Formula & Symmetry & Case & Theory & Remark & Result \\
\hline
initially bare amorphous HfO2, then modified (O replaced by 2 Cl: 7.5 per nm²) & - & recoil ejection of HfCl4 from the surface, kick along the outward normal to the group HfCl4 as a whole with ligands that it shared with its neighbours, which has 2 Hf-Cl and 1 Cl-Hf bonds to the surface and whose Hf lies 1.39 Å below the highest atom, 1.19 nm² cell at 0 K & r²SCAN & not checked against measurements; a learned potential made the glass & unrelaxed binding energy of HfCl$_{4}$ (cost of removal as a neutral unit, all atoms fixed) 3.85 eV \\
amorphous In-Ga-Zn oxide (In:Ga:Zn = 10:1:1) & - & O atom (bonded to 4 In; 3.41 Å from the defect) (the higher in shift of 2 such) at an O vacancy (charge +2; the missing O was bonded to 2 In and 1 Zn; nearest metals Zn at 2.2 Å, In at 2.3 Å, In at 2.9 Å, Ga at 3.0 Å and In at 3.6 Å) & r²SCAN & not checked against measurements; a learned potential made the glass; without the cell's charged background, about 0.2 eV higher per unit of positive charge; with the core hole its sign may differ & ΔE$_{B}$(O 1s, initial state) with respect to the pristine-film O average 0.41 eV; initial-state O 1s core-level binding energy shift relative to the same atom in the defect-free structure 0.16 eV \\
amorphous In-Ga-Zn oxide (In:Ga:Zn = 2:3:1) & - & Zn atom (neighbours O at 1.96, 2.03, 2.03 and 2.09 Å; nearest metal Zn at 2.71 Å; 3.99 Å from the defect) at an O vacancy (charge +2; the missing O was bonded to 1 In and 2 Ga; nearest metals In at 2.0 Å, Ga at 2.3 Å, Ga at 2.5 Å, Ga at 3.5 Å and Ga at 3.7 Å) & LAK on r²SCAN geometries & such values missed their lab check; a learned potential made the glass; includes a lasting rearrangement of the glass & ⁶⁷Zn quadrupole coupling constant (C_Q) -17.6 MHz; EFG tensor asymmetry 0.58 \\
gaseous Rh(NMe2)2 & - & name: bis(dimethylamido)rhodium & CCSD(T)//ωB97X-D3(BJ) & not checked against measurements; this method's vertical and adiabatic electronic energies are in an impossible order, so at least one is poor & EA_v 1.14 eV \\
Ni(dmap)2 adsorbed on Al/Ni-terminated NiAl(110) precovered with 4.9 C2H5 per nm² & - & 1.64 nm² cell, dmap: 1-dimethylamino-2-propoxide & rev-vdW-DF2 & - & total net Bader charge summed over the adsorbate atoms 0.17 e; change in work function due to adsorption -0.58 eV; ω$_{max}$ of the adsorbate (harmonic) 3057 cm⁻¹ \\
Si migration at Cu(100) (toward the bulk) & - & 1.7 Si atoms/nm², from the most stable surface site to the most stable site 2.15–4.3 Å below the surface & rev-vdW-DF2 & not checked against measurements; a whole plane shifted sideways, so it may depend on the slab's size; the saddle leads to a state with a displaced host atom & effective barrier for the overall process, ZPE not included 2.52 eV; change in the energy barrier on including zero-point energy 0 eV; attempt frequency ν$_{0}$ (T = 300 °C) 3.2e+12 s⁻¹ \\
initially bare rutile GeO2(110), after adsorbing 8.4 HBr per nm² & - & 1.07 nm² cell & r²SCAN+rVV10 & a rebuilt layer, which a real surface needn't reach; sensitive to the slab's thickness & mean q$_{Bader}$(Ge) before modification, lifted surface Ge bonded to 3 added Br atoms 2.52 e; mean Bader charge of lifted surface Ge bonded to 3 Br from the added atoms, after modification 1.80 e \\
diamond-cubic Ge & Fd-3m & Bi on Ge's site next to interstitial O, net spin 1 μB at charge 0 and 0 μB at charge -1 & DD-r²SCAN & one charge is never the lowest (negative U); the pair isn't bound at some charges; such values missed their lab check & full width at half maximum of the emission band at 0 K for hole capture at charge -1 0.08 eV \\
amorphous InGaZnO_x (In/Ga/Zn molar ratio 3/2/1) & - & In atom (bonded to 5 O; 3.22 Å from the defect) at interstitial H (charge +1; as a hydroxyl; nearest metals Ga at 2.3 Å, Zn at 2.5 Å, Ga at 2.7 Å, In at 2.7 Å and Ga at 3.0 Å) & LAK on r²SCAN geometries & such values missed their lab check, which had only other elements; a learned potential made the glass & ¹¹⁵In nuclear quadrupole coupling constant (C_Q) -154 MHz \\
decomposition of NH$_{3}$* to NH$_{2}$* + H* over Mo(321) in the presence of coadsorbed cyclopentadienyl (Cp) at 2.4 nm⁻² & - & 1.67 nm² surface supercell & harmonic transition-state theory on r²SCAN+rVV10//rev-vdW-DF2 & the same calculation in rev-vdW-DF2 missed its lab check on clean surfaces' barriers; the layer has a lower arrangement that the search missed; any barrier to entering the layer is left out & common logarithm of the reaction probability per surface collision from the gas phase at 300 °C, layer blocking not included -1.7 \\
Si0.5Ge0.5(100)-(2×1), with one H on each dimer atom & - & C atom (in C2H2; bonded to H and C, and to Ge of the surface) of reacted C2H2 (inserted into a surface Ge-Si bond), coverage 0.82 per nm² & r²SCAN ΔSCF on r²SCAN+rVV10 geometries & not checked against measurements; one random arrangement of the alloy; other products may be lower & ΔBE_i(C 1s) vs. gas-phase C$_{2}$H$_{2}$, C bonded to H and C 0.60 eV \\
the reaction Ir(CH2CHCHCH2)(Cp)* → Ir(CH2CHCCH2)(Cp)* + H* on Ir(211) precovered with 1.6 (Cp) per nm² & - & 1.82 nm² cell & optB88-vdW//rev-vdW-DF2 & the same calculation in rev-vdW-DF2 missed its lab check on clean surfaces' barriers & forward barrier E$_{a}$,fwd, referenced to the adsorbed reactant 0.92 eV; transition-state energy referenced to the vapour-phase reactant -2.94 eV \\
solid Y(C14H26NO2)3 (C14H26NO2 has SMILES COCCN=C(C=C([O-])C(C)(C)C)C(C)(C)C) & - & molecular crystal, space group P21/c, Z = 4 in the primitive cell, hypothetical structure based on the Er analogue & rev-vdW-DF2 & - & crystal density 1.169 g cm⁻³; unique-axis cell parameter 26.930 angstrom \\
(2×1) Si(100) with one chlorine atom chemisorbed on each atom of the surface dimers & - & etch step (*Si)2(*SiCl)SiCl + HCl(g) → (*Si)2SiCl2 + *SiHCl (HCl breaking the Si-Si dimer bond; doped with As; As in place of a subsurface Si, two bonds from the site), 1.18 nm² supercell & HSE06-D3(BJ)//r²SCAN+rVV10 & not checked against measurements; a state is metallic, and so sensitive to the k-mesh; for very heavy doping, and the dopant's effect is uncertain by about 0.1 eV; its electronic state is in doubt & E(product) − E(separated reactants) -0.04 eV \\
amorphous ternary oxide containing gallium and zinc in a mole ratio of 5 to 1 & - & O atom (neighbours Ga at 1.81 Å (which has 4 O), Ga at 1.83 Å (4 O), Zn at 2.08 Å (5 O); 2.68 Å from the defect) at an O vacancy (charge 0; the missing O was bonded to 3 Ga; nearest metals Ga at 1.6 Å, Ga at 1.7 Å, Ga at 2.3 Å, Ga at 3.2 Å and Ga at 3.3 Å) & r²SCAN ΔSCF & not checked against measurements; a learned potential made the glass; includes a lasting rearrangement of the glass & O 1s core-level binding energy shift relative to the O average in the defect-free film -0.26 eV \\
sinoite (disilicon dinitride oxide) & - & Sb interstitial defect (Sb$_\text{i}$), at the global minimum of its migration energy profile & PBEsol & a rival form or path lies close; not checked against measurements & lowest principal value of the defect elastic dipole, q = -1, Fermi energy at the valence-band maximum (expansion positive) 8.4 eV; elastic dipole P$_{mid}$ (intermediate eigenvalue, positive for outward expansion of the crystal), charge -1, E$_{F}$ = VBM 12.6 eV; P$_{1}$ in the -1 charge state for E$_{F}$ = E$_{v}$ (elastic dipole principal values ordered P$_{1}$ ≥ P$_{2}$ ≥ P$_{3}$, positive for dilatation of the crystal) 29.7 eV \\
NbN(100) + 10.3 H/nm² (adsorbed on the bare surface) & - & reaction 1/2 H2(g) → H(surface), surface unit cell of 0.78 nm² & RPBE//r²SCAN+rVV10 & not checked against measurements; a rebuilt layer, which a real surface needn't reach & mean ΔE$_{rxn}$ from zero up to this coverage 0.03 eV; mean energy of reaction for raising the coverage from 7.7 per nm² to this value 0.03 eV \\
clean rutile SnO$_{2}$(110) surface & - & F atom (in F5Mo; bonded to Mo; F-Mo 1.82 Å; one of 3 alike) of reacted MoF6 (split into F5Mo (on O and Sn) and F (on Sn)), at a coverage of 0.78/nm² & PBEsol ΔSCF on r²SCAN+rVV10 geometries & its lab check passed, but had no case like this; other products may be lower; less sure, as electrons probably drifted into a level that the hole pulls down & E$_{B}$(F 1s) (adsorbate-free surface E$_{vac}$ = 0, calibrated to one experimental line) 691.74 eV \\
*HCHO → *CH$_{2}$ + *O over Rh(100) & - & - & optB88-vdW//rev-vdW-DF2 & not checked against measurements & reaction energy at infinite separation of the adsorbed species 0.05 eV \\
α-cristobalite SiO$_{2}$(101) surface with 4.9 single silanol groups per nm² & - & band of the scissor of SiH2 bonded to Cl and O (one mode per cell) at the reacting site after the step O-SiMe3* + SiH2Cl2 → O-SiH2Cl* + SiMe3Cl (earlier: SiMe3(NMe2) binds at O-H and loses NMe2 as HNMe2), 1.6 nm² supercell & r²SCAN+rVV10 & such values missed their lab check in r2SCAN+rVV10; the product may have lower forms & ω$_{harm}$ 986 cm⁻¹ \\
4H-silicon carbide & - & Si on the C site neighboring a substitutional Mg impurity at the Si site (SiC–MgSi), 4H polytype, charge -1, C3v symmetry, local vibrational mode: the highest of 4, mostly of atoms other than the defect's Mg, 2-fold degenerate & r²SCAN & may lie within the host's longitudinal optical band & mode KE fraction on one C at 2.03 Å from defect Mg (max. of 3 values) 0.22; 2nd largest fractional contribution to the mode kinetic energy among the 3 C neighbours 2.03 Å away from the Mg of the defect 0.20; squared amplitude of the normalised mass-weighted eigenvector on a C atom 2.03 Å from the defect Mg, 3rd largest of 3 such values 0.18 \\
aluminum nitride & - & substitutional Ag impurity at the Al site (AgAl), charge 0, spin 1, about C1 symmetry, nucleus: N with 3 Al at 1.88 Å and 1 Ag at 2.17 Å, 3.42 Å from the atom with the most spin & HSE06 & - & ¹⁴N isotropic hyperfine coupling constant 10.8 MHz; ¹⁴N dipolar HFCC A$_{dip}$ (A∥ = A$_{iso}$ + 2A_dip) 10.3 MHz; ¹⁴N quadrupole coupling constant e²qQ/h 3.79 MHz; asymmetry parameter of the electric-field-gradient (EFG) tensor 0.04; net unpaired spin inside the atomic Voronoi polyhedron 0.428 electrons; spin-up minus spin-down s occupation in the atom's PAW sphere 0.013 electrons \\
OH-functionalized amorphous InGaZnO$_{4}$ (6.9 groups/nm²) & - & reaction O-H* + SiHCl3 → O-SiHCl2* + HCl (first ligand exchange), 1.16 nm² surface cell & transition-state theory on HSE06-D3(BJ)//r²SCAN+rVV10 & r2SCAN+rVV10 missed its lab check on barriers; a higher saddle may lie on the way; one patch of a glass that a learned potential made; other bonds change too & log10 of the first-order rate constant in s⁻¹ for barrier crossing from the adsorbed state at 100 °C 0.7; log10 of the first-order rate constant in s⁻¹ for barrier crossing from the adsorbed state at 200 °C 3.4; log10 of the first-order rate constant in s⁻¹ for barrier crossing from the adsorbed state at 300 °C 5.2; log10 of the first-order rate constant in s⁻¹ for barrier crossing from the adsorbed state at 400 °C 6.4 \\
a single Mg adatom at a B step (with a triangular microfacet) of Pt(111) & - & - & PBEsol & - & energy at the lower step edge relative to the terrace -0.700 eV \\